* H6Si2O (P21): r2SCAN+D4 density 1.24 g/cm³, energy above competing phases 54 meV/atom
* N4 Zr3 (C2/m, monoclinic): DFT-PBE calculated band gap 1.61 eV; vs experiment: N4 Zr3 (cubic (c-N4 Zr3), I-43d): band gap = 1.6 eV